Calculations on Cd3HgTe4 in Pmm2 with PET-OMat-S (machine-learned potential) yield a volume of 37 Å³/atom. Calculations on monoclinic Si2C3 in C2/m ([100] axis strained by +2%, remaining dimensions unchanged) with r2SCAN yield a calculated band gap of 1.3 eV. Calculations on monoclinic HfMo3N4 in C2/m with WC yield an electronic density of states near the Fermi level (within about 0.2 eV) of 0.360 states/eV per atom. Calculations on Ag2ZnGeTe4 in I-42m with PBEsol yield a wavenumber of the lowest-lying optical phonon at the Brillouin zone centre (negative if imaginary) of 31.12 cm-1.